Computed values

Calculations on FeRuRhSn (space group F-43m) with r²SCAN yield a L* of 79, a CIE 1976 a* coordinate of -2, a color parameter b* of 0.00 and a CIELAB chroma of 2.